ZrPtS4 in P-3m1, trigonal / rev-vdW-DF2 / m_e* 0.54 m_0
Mg2HfSiO6 in Cc, monoclinic / GGA-PBEsol / m_e* 0.44 m_0
YScIn2N4 in P-1, triclinic / mBJ / m_e* 0.21 m_0
Ga2Al2P3As in Amm2, orthorhombic, +1.8% shear strain between [001] and [010] / SCAN (remark: doubtful: the result may have an error that comes from the set-up or the analysis) / m_e* 0.30 m_0
Ag2O3 in Fdd2, orthorhombic, +2.4% uniaxial strain along [001] / GGA-PBE / m_e* 1.00 m_0
TiSi3O8 in C2/m, monoclinic, on the lattice of GeSi3O8 / GLLB-SC / m_e* 2.57 m_0
Na3VAs2Cl2 in Fmm2, orthorhombic, at 2 GPa / vdW-DF-cx (remark: doubtful: the gap is so narrow that the bands may be inverted) / m_e* 2.73 m_0
ordered MoS1.5Se0.5 in P3m1, trigonal, +2.4% shear strain between [11-20] and [0001] / GFN1-xTB (tight binding) (remark: doubtful: it relaxed to a cell whose proportions differ from the given one's by over 8%) / m_e* 0.81 m_0
Pb6S5Se in C2/m, monoclinic, +3% biaxial strain in the (100) plane, other dimensions held / GGA-PBEsol (remark: doubtful: the gap is so narrow that the bands may be inverted) / m_e* 0.14 m_0
BaSrTi2O6 in Amm2, orthorhombic, -3% biaxial strain in the (001) plane / GGA-PBE (remark: doubtful) / m_e* 0.75 m_0
LaScAl2O6 in P-3m1, trigonal, +1% biaxial strain in the (10-10) plane, other dimensions held / r²SCAN / m_e* 2.23 m_0
Pb3ZrSn2O9 in Pmm2, orthorhombic / GGA-PBEsol / m_e* 0.39 m_0
ordered Mg0.25Zn0.75O in P3m1, trigonal / PBEsol+D3 / m_e* 0.21 m_0
AlB3N4 in P-6m2, hexagonal, at 6 GPa / r²SCAN+D3(BJ) / m_e* 0.52 m_0
theta-Al2O3 in C2/m, -1.6% biaxial strain in the (001) plane / GGA-PBE / m_e* 0.38 m_0
perovskite KTaO3, +0.8% biaxial strain in the (111) plane / GGA-PBEsol (remark: doubtful: the result may have an error that comes from the set-up or the analysis) / m_e* 0.40 m_0 [expt.: unstrained KTaO3 (perovskite, Pm-3m): electron mass 0.8 m_e (density-of-states, Seebeck coefficient)]
6H-SiC, +1.8% shear strain between [11-20] and [0001] / GFN1-xTB (tight binding) (remark: doubtful) / m_e* 0.62 m_0 [expt.: unstrained SiC (6H, P63mc): electron mass 0.69 m_e]
SnPtS4 in P2/m, monoclinic / optB86b-vdW / m_e* 0.53 m_0
ScIn3N4 in Cm, +1.6% biaxial strain in the (001) plane / GGA-PBEsol / m_e* 0.11 m_0
Ga2AlPAs2 in I-4m2, tetragonal, -3.6% biaxial strain in the (100) plane / PBEsol+D3(BJ) / m_e* 0.34 m_0
GeSiN2O in Cc, monoclinic, +2% uniaxial strain along [010] / GGA-PBEsol / m_e* 0.42 m_0
alpha-Na2MoO4, +0.5% uniaxial strain along [001] / rev-vdW-DF2 (remark: doubtful) / m_e* 4.45 m_0
rutile SnO2 in P42/mnm, -3% uniaxial strain along [001] / DFT-LDA / m_e* 0.20 m_0 [expt.: unstrained SnO2 (P42/mnm): electron mass 0.3 m_e (density-of-states)]
GaAl2BN4 in Pmm2 / r²SCAN+D3(BJ) / m_e* 0.33 m_0